Calculated properties

| formula | symmetry | system | theory | net magnetic moment μ [μB per atom] |
|---|---|---|---|---|
| Cd₄Fe₅Mn | P4/mmm, no. 123 | on the lattice of MnFe5Ga4 | DFT-PBEsol | 1.02 |
| Ni₈CoFe₃ | Cmmm, no. 65 | +1.5% biaxial strain in the (001) plane, other dimensions held | r2SCAN+rVV10 | 1.39 |